{"formula": "SrPb4Te2Se3", "sg": "Cm", "xc": "WC", "remark": "doubtful: it includes the strain energy of another functional's geometry", "E_form [eV/atom]": -0.8}
{"formula": "PbWSSe3", "sg": "Pm", "xc": "MS-B86bl", "remark": "doubtful: it includes the strain energy of another functional's geometry", "E_form [eV/atom]": -0.1}
{"formula": "In5Al3P4Sb4", "sg": "R3m", "xc": "PET-OMat-S+D3(BJ) (machine-learned potential)", "E_form [eV/atom]": -0.1}
{"formula": "AuGaF5 (gold gallium fluoride)", "sg": "P4/n", "xc": "r2SCAN+D3(BJ)-ATM+SOC", "remark": "doubtful: it includes the strain energy of another functional's geometry", "E_form [eV/atom]": -1.9}
{"formula": "HgF", "sg": "P63mc", "xc": "SevenNet-l3i5 (machine-learned potential)", "remark": "doubtful: it includes the strain energy of another functional's geometry", "E_form [eV/atom]": -0.9, "experiment": "HgF (I4/mmm): formation enthalpy -246.2 kJ/mol (298 K)"}
{"formula": "Bi2SnGeSb2Te8", "sg": "Pm", "xc": "vdW-DF2", "remark": "doubtful: it includes the strain energy of another functional's geometry", "E_form [eV/atom]": -0.1}
{"formula": "MoCo2CuAl4 intermetallic", "sg": "R-3m", "xc": "HSE", "remark": "doubtful: it includes the strain energy of another functional's geometry", "E_form [eV/atom]": -0.2}
{"formula": "Pd2Pt2Al intermetallic", "sg": "I4/mmm", "xc": "SCAN", "remark": "doubtful: it includes the strain energy of another functional's geometry", "E_form [eV/atom]": -0.5}